Computed values

Task: estimate the r²SCAN result for an O atom (bonded to 3 In; 2.52 Å from the defect) at an O vacancy holding one H (charge -1; as H on metal; the missing O was bonded to 3 In and 1 Ga; nearest metals Ga at 1.4 Å, In at 2.0 Å, In at 2.5 Å, In at 3.6 Å and Ga at 3.9 Å) in amorphous indium gallium zinc oxide with an atomic ratio of In:Ga:Zn = 3:1:1 (remark: such values missed their lab check; a learned potential made the glass; metals trap two of the electrons, and in HSE06 such forms are almost never as stable as charge +1).
Answer: quadrupole coupling C_Q of ¹⁷O 4.59 MHz and field-gradient asymmetry η 0.66

Q: What does r2SCAN + Landauer transport give for the asymmetric 21.8° grain boundary (1 -5 3)/(1 -17 5) (Σ21) in fluorite NiSi2 (remark: this method missed its lab check on pure metals' clean boundaries)?
A: The specific resistance is 3.25 fΩ m², the mean electron reflection probability (incident from the (1 -5 3) grain) is 64.2 %, the mean electron reflection probability (incident from the (1 -17 5) grain) is 62.7 % and the Landauer conductance per area is 0.1955 ×10¹⁵ S/m².

Task: estimate the r2SCAN on r2SCAN+rVV10 geometries result for the reaction Si-Si + H2O → Si-OH + H-Si of one molecule with one Si-Si bond in Si52N56H16 model of Si-rich a-SiN:H with 13% hydrogen content (lowest found in a search over such bonds) (remark: barely checked against measurements; the glass is a bond-switching model; probably about 0.2 eV too low, to judge by coupled cluster on molecules).
Answer: transition-state energy (relative to the free gas and the empty glass) 0.33 eV

Q: What does HSE06 (partly with r2SCAN force constants) + T-matrix and Boltzmann transport give for Sb on Al's site in zinc-blende AlP [F-43m] (charge +2, no free-carrier scattering) (remark: the same calculation in r2SCAN missed its lab check on dopants that give free carriers; the defect's scattering is probably a little low)?
A: The lattice thermal conductivity at 300 K (1e17 defects/cm³) is 105 W/(m K), the lattice thermal conductivity at 300 K (1e18 defects/cm³) is 101 W/(m K), the lattice thermal conductivity at 300 K (1e19 defects/cm³) is 82.9 W/(m K), the lattice thermal conductivity at 300 K (1e20 defects/cm³) is 42.8 W/(m K) and the lattice thermal conductivity at 300 K (1e21 defects/cm³) is 14.0 W/(m K).

Q: What does r²SCAN give for an In atom (bonded to 5 O; to 6 O without the defect; 2.53 Å from the defect) at an O vacancy (charge +2; the missing O was bonded to 2 In, 1 Ga and 1 Zn; nearest metals Ga at 2.3 Å, In at 2.3 Å, In at 2.5 Å, Zn at 2.7 Å and In at 3.6 Å) in amorphous indium gallium zinc oxide with an atomic ratio of In:Ga:Zn = 4:1:1 (remark: such values missed their lab check, which had only other elements; a learned potential made the glass; includes a lasting rearrangement of the glass)?
A: The quadrupole coupling C_Q of ¹¹⁵In is 171 MHz and the field-gradient asymmetry η is 0.32.

Q: What does r2SCAN+rVV10//rev-vdW-DF2 give for C2H4 adsorbed on Ni-terminated δ-Ni2Si(100) (axes b < a < c) (remark: the same calculation in rev-vdW-DF2 missed its lab check)?
A: The adsorption energy (negative if bound) is -1.53 eV and the formation energy (against CH4(g) and H2(g)) is 1.09 eV.

Task: estimate the optB88-vdW//rev-vdW-DF2 result for the reaction Me-amd* + H2O* → HMe-amd* + OH* on Ru(10-11) (HMe-amd: N,N'-dimethylacetamidine, Me-amd: N,N'-dimethylacetamidinate) (remark: not checked against measurements).
Answer: reaction energy (each species adsorbed separately) -0.33 eV

Task: estimate the HSE06 on r2SCAN+rVV10 geometries result for a three-layer MoS2/WS2/MoS2 vdW heterostack with stacking order AbA-BcB-CbC (lowest layer first) (sites lettered from the bottom, anions in capitals, strained to a common lattice) (remark: not checked against measurements).
Answer: valence band maximum relative to the vacuum above (at Γ) -5.708 eV, share of the valence band maximum on layer 1 from the bottom 16 %, share of the valence band maximum on layer 2 from the bottom 67 %, share of the valence band maximum on layer 3 from the bottom 17 %, conduction band minimum relative to the vacuum above (at K) -4.270 eV and share of the conduction band minimum on layer 1 from the bottom 100 %